Computed values

1. Zn5AuCu2 [I4/mmm, no. 139], with the lattice vectors of Pd5AuCu2: HSE06 density of states within about 0.2 eV of the Fermi level 0.238 states/eV per atom
2. Fe3Si [Fm-3m, no. 225], -2.4% strain along [001], no Poisson relaxation: LDA density of states within about 0.2 eV of the Fermi level 1.032 states/eV per atom, mean Fermi velocity 1.687 10⁵ m/s, spin polarisation near the Fermi level 50.30 %, largest spin moment on one atom 2.232 μB, uniaxial stress, positive in tension -9.547 GPa; vs experiment: unstrained Fe3Si (D0_3 (AlFe3 type), Fm-3m): ordered moment 2.2 μB (for Fe, 0 K, C site)
3. Nb5Ni [Cmmm, no. 65], under 5 GPa pressure: GGA-PBEsol density of states within about 0.2 eV of the Fermi level 0.954 states/eV per atom
4. BaCoCu2O4 [P4/mmm, no. 123]: HSE06 (remark: doubtful: the cells may be in different spin or electronic states, so their differences needn't come from the stated change) density of states within about 0.2 eV of the Fermi level 0.108 states/eV per atom, spin polarisation near the Fermi level -91.47 %, largest spin moment on one atom 1.779 μB
5. fcc Ir [Fm-3m], -0.75% uniaxial strain along [111]: HSE06 density of states within about 0.2 eV of the Fermi level 0.712 states/eV per atom, mean Fermi velocity 9.627 10⁵ m/s
6. ScRhCu2 [I4/mmm, no. 139]: WC density of states within about 0.2 eV of the Fermi level 0.318 states/eV per atom, mean Fermi velocity 4.538 10⁵ m/s
7. Sc2PdCu [P4/mmm, no. 123], with the lattice vectors of Sc2PdAg: GGA-PBEsol density of states within about 0.2 eV of the Fermi level 0.818 states/eV per atom, mean Fermi velocity 4.476 10⁵ m/s, Drude plasma energy (mean over directions) 5.540 eV, Drude plasma energy (in the basal plane) 5.649 eV, Drude plasma energy (along c) 5.314 eV, resistivity times mean free path, ρλ (mean over directions) 8.468 10⁻¹⁶ Ω m²
8. PdTeSe [Pmn21]: GGA-PBEsol density of states within about 0.2 eV of the Fermi level 0.532 states/eV per atom, Drude plasma energy (mean over directions) 3.740 eV, resistivity times mean free path, ρλ (mean over directions) 18.59 10⁻¹⁶ Ω m², energy relative to the P3m1 structure 59.93 meV/atom
9. Ta2WVC4 [Amm2, no. 38]: r2SCAN+SOC density of states within about 0.2 eV of the Fermi level 0.651 states/eV per atom
10. Au2AgZn [P4/mmm, no. 123], under 12 GPa pressure: GGA-PBEsol density of states within about 0.2 eV of the Fermi level 0.262 states/eV per atom, mean Fermi velocity 10.70 10⁵ m/s
11. AgCu [R-3m, no. 166], with the lattice vectors of PtCu: optPBE-vdW density of states within about 0.2 eV of the Fermi level 0.281 states/eV per atom, mean Fermi velocity 12.43 10⁵ m/s, Drude plasma energy (mean over directions) 9.033 eV, Drude plasma energy (in the basal plane) 9.088 eV, Drude plasma energy (along c) 8.923 eV, resistivity times mean free path, ρλ (mean over directions) 7.617 10⁻¹⁶ Ω m²
12. LaCo2Ge2 [I4/mmm, no. 139]: PBEsol+SOC density of states within about 0.2 eV of the Fermi level 0.896 states/eV per atom
13. V3Fe5 [R32, no. 155], with the lattice vectors of Mn3Fe5: GGA-PBEsol density of states within about 0.2 eV of the Fermi level 1.136 states/eV per atom
14. Pd2Ga3 [P-3m1, no. 164]: HSE03 density of states within about 0.2 eV of the Fermi level 0.258 states/eV per atom
15. Zr3TaC2N2 [R-3m, no. 166], (0001) biaxial strain, ε = +1.5%: HSE06 density of states within about 0.2 eV of the Fermi level 0.265 states/eV per atom, energy relative to the unstrained cell 8.812 meV/atom, mean in-plane stress, positive in tension 7.827 GPa
16. Ag2Au [I4/mmm, no. 139]: GGA-PBEsol density of states within about 0.2 eV of the Fermi level 0.284 states/eV per atom, mean Fermi velocity 11.57 10⁵ m/s
17. gamma-SrRh2As2, +3.6% uniaxial strain parallel to [001]: MS2 density of states within about 0.2 eV of the Fermi level 0.429 states/eV per atom, energy relative to the unstrained cell 5.444 meV/atom, uniaxial stress, positive in tension 2.389 GPa
18. rock-salt InSe [Fm-3m, no. 225], +2% uniaxial strain parallel to [001]: HSE06 density of states within about 0.2 eV of the Fermi level 0.404 states/eV per atom, mean Fermi velocity 9.754 10⁵ m/s, energy relative to the unstrained cell 1.196 meV/atom, uniaxial stress, positive in tension 0.569 GPa
19. BaMgAl [I4/mmm, no. 139], -1% uniaxial strain parallel to [110]: HSE06 density of states within about 0.2 eV of the Fermi level 0.552 states/eV per atom, energy relative to the unstrained cell 0.373 meV/atom, uniaxial stress, positive in tension -0.455 GPa
20. Eu2O2Se [P-3m1, no. 164], -2% uniaxial strain parallel to [11-20]: SCAN+rVV10 density of states within about 0.2 eV of the Fermi level 0.893 states/eV per atom, spin polarisation near the Fermi level 95.28 %, largest spin moment on one atom 6.125 μB
21. Hf4CN [I-4m2, no. 119]: r2SCAN+SOC density of states within about 0.2 eV of the Fermi level 0.362 states/eV per atom
22. Ni4CdSb [C2/m]: SOGGA density of states within about 0.2 eV of the Fermi level 0.741 states/eV per atom
23. Ni2AgCuIn2 [P3m1, no. 156], (11-20) biaxial strain, ε = -3%: r2SCAN+rVV10 density of states within about 0.2 eV of the Fermi level 0.441 states/eV per atom, mean in-plane stress, positive in tension -7.407 GPa
24. MnCoNiAl [F-43m]: HISS density of states within about 0.2 eV of the Fermi level 0.279 states/eV per atom, spin polarisation near the Fermi level -9.55 %, largest spin moment on one atom 3.994 μB
25. Sr2Au2ZnSi5 [Amm2, no. 38], +1% uniaxial strain parallel to [100]: LDA density of states within about 0.2 eV of the Fermi level 0.354 states/eV per atom, energy relative to the unstrained cell 0.381 meV/atom, uniaxial stress, positive in tension 0.730 GPa
26. SnP3 [Pmm2, no. 25]: HSE06 density of states within about 0.2 eV of the Fermi level 0.215 states/eV per atom
27. Ti6In2O [P-3m1, no. 164]: GGA-PBEsol density of states within about 0.2 eV of the Fermi level 1.109 states/eV per atom
28. SnTi2CGe2 [I-4m2, no. 119]: GGA-PBEsol density of states within about 0.2 eV of the Fermi level 0.532 states/eV per atom, shear modulus (Hill average) 13.82 GPa, Young's modulus (Hill average) 39.40 GPa, elastic constant C11 98.30 GPa, elastic constant C12 79.20 GPa, elastic constant C13 85.75 GPa
29. ordered Ta0.5Nb0.5Pd [P4mm, no. 99], with the lattice vectors of TaVPd2: LDA density of states within about 0.2 eV of the Fermi level 0.658 states/eV per atom, mean Fermi velocity 4.077 10⁵ m/s
30. SnPt3Ge2 [P6/mmm, no. 191]: GGA-PBEsol (remark: doubtful) density of states within about 0.2 eV of the Fermi level 0.632 states/eV per atom
31. Ta6IrPd [I4/mmm, no. 139]: r2SCAN+SOC density of states within about 0.2 eV of the Fermi level 0.818 states/eV per atom
32. CoPtCu [Imm2, no. 44]: OFR2 density of states within about 0.2 eV of the Fermi level 0.976 states/eV per atom, mean Fermi velocity 2.957 10⁵ m/s, spin polarisation near the Fermi level -67.31 %, largest spin moment on one atom 1.852 μB